Calculated properties

ωB97X-D3(BJ) predicts that the vapor-phase oxidative addition (OA) step Ni(CO)3 + SiH2Cl2 → Ni(SiH2Cl)Cl(CO)3 has a Hirshfeld charge on the Ni in the first reactant of -0.04 e, a Si-Cl distance (reacting bond in the second reactant) of 2.04 Å, a Si-Cl Mayer bond order (reacting bond in the second reactant) of 1.18 and a Hirshfeld charge on the Si in the second reactant of 0.35 e.
ωB97X-D3(BJ) gives the gas-phase oxidative addition NiCl2 + HCl → NiHCl3 a Hirshfeld charge on the Ni in the first reactant of 0.41 e, a Cl-H distance (reacting bond in the second reactant) of 1.28 Å, a Cl-H Mayer bond order (reacting bond in the second reactant) of 0.99 and a Hirshfeld charge on the Cl in the second reactant of -0.13 e.
ωB97X-D3(BJ) predicts that the vapor-phase oxidative addition (OA) step Ni(PF3)3 + HCl → NiHCl(PF3)3 has a Hirshfeld charge on the Ni in the first reactant of -0.19 e, a Cl-H distance (reacting bond in the second reactant) of 1.28 Å, a Cl-H Mayer bond order (reacting bond in the second reactant) of 0.99 and a Hirshfeld charge on the Cl in the second reactant of -0.13 e.
ωB97X-D3(BJ) gives the oxo-transfer reaction Ni(CO)3 + N2O → NiO(CO)3 + N2 in the gas phase a Hirshfeld charge on the Ni in the first reactant of -0.04 e, a N-O distance (reacting bond in the second reactant) of 1.18 Å, a N-O Mayer bond order (reacting bond in the second reactant) of 1.74 and a Hirshfeld charge on the N at the reaction site in the second reactant of 0.22 e.